First-principles data

SiO2 in No. 14 (-2.4% (001) biaxial strain, out-of-plane dimension fixed) was studied in rev-vdW-DF2, where its computed band-gap energy equals 5.60 eV. In experiments on unstrained SiO2 (phase not stated), the band gap is 9.0 eV (indirect).